1. decomposition of surface-bound N2H4 to surface-bound NH2NH and H on Ru(0001) with 5.9 coadsorbed CH3 per nm², simulation cell of 1.02 nm² in the surface plane: harmonic transition-state theory on r2SCAN+rVV10//rev-vdW-DF2 (remark: the same calculation in rev-vdW-DF2 missed its lab check on clean surfaces' barriers) log10 kf(200 °C) in s⁻¹ 6.7, log10 kf(300 °C) in s⁻¹ 7.9, log10 kf(400 °C) in s⁻¹ 8.7, log10 of the backward rate constant in site⁻¹ s⁻¹ at 300 °C and unit coverages 2.0
2. alpha-aluminium oxide [#167], Ca_{Al}–V_{O}, charge +2, spin 1/2, about C1 symmetry, nucleus: O with 4 Al at 1.87 to 2.01 Å, 2.52 Å from the atom with the most spin: HSE p-projected spin magnetization within the atom's PAW sphere 0.091 electrons
3. monoclinic HfO2 [P21/c], Al on Hf's site next to Si on Hf's site, charge 0, spin 1/2, about C1 symmetry, nucleus: O with 1 Si at 1.66 Å and 2 Hf at 2.19 to 2.71 Å, 2.13 Å from the atom with the most spin: PBEsol on HSE06 geometries (remark: a lower, rearranged state exists) ¹⁷O isotropic hyperfine coupling constant -48.8 MHz, electron–nuclear dipolar coupling constant T for ¹⁷O (A∥ = A_iso + 2T) -56.9 MHz, quadrupolar coupling constant χ of oxygen-17 5.35 MHz, net spin within the atom's Voronoi cell 0.355 electrons
4. missing As atom near the interface of a HfO2 film on GaAs(110), depth 5.0 Å into GaAs from interface 1 (top GaAs(110)/HfO2 interface), bonded to 4 Ga: HSE (remark: one site in one model; this method missed its lab check) Hubbard U of the defect level, U_eff, with q = +2 as the middle charge state -0.42 eV, Hubbard U of the defect level, U_eff, with q = +1 as the middle charge state 1.10 eV, Hubbard U of the defect level, U_eff, with q = 0 as the middle charge state -0.08 eV
5. bare diamond(100), with symmetric dimers (2×1), surface C atom (bonded to 3 C, and to O of the adsorbate; 0.1 Å above the adsorbate-free surface's top heavy atom) beside intact adsorbed acetic acid, coverage 0.99 per nm²: r2SCAN on r2SCAN+rVV10 geometries (remark: a lower magnetic state wasn't used; at best metastable, as a reacted form is lower) Bader charge on C in the ground state 0.52 e, Q_Bader of C (final state, incl. core-hole charge) -0.48 e
6. cubic intermetallic Mo3Al [#223], P_{i} migration, p(PH3) = p(H2) = 1 bar, assuming a dilute solution and no compound formation: PBEsol + harmonic transition-state theory on rescaled r2SCAN geometries and vibrations (remark: not checked against measurements) log₁₀[Φ/(atoms m⁻¹ s⁻¹)] at 100 °C -34.5, log₁₀[Φ/(atoms m⁻¹ s⁻¹)] at 400 °C -8.8, log₁₀[Φ/(atoms m⁻¹ s⁻¹)] at 800 °C 3.2
7. F-covered monoclinic ZrO2(-111), 18.0 F atoms/nm², reaction Zr* + 4 F* + 2 PMe3(g) → Zr vacancy + ZrF4(PMe3)2(g) at a top Zr atom (originally bonded to 6 F; already out on the surface, 6.4 Å from its lattice site), after surface restructuring, in a cell of 1.33 nm²: RPBE//r2SCAN+rVV10 (remark: not checked against measurements; the surface has many rebuilt forms, and lower ones may exist; the surface is metastable, as it has a lower form) overall reaction energy per removed atom 0.25 eV
8. gas-phase ligand exchange MoH2(EtCp)2 + SiH3N(CH3)2 → MoH(N(CH3)2)(EtCp)2 + SiH4: PW6B95-D3(BJ)//ωB97X-D3(BJ) (remark: not checked against measurements) enthalpy change of the reaction at 298 K 71.2 kJ mol⁻¹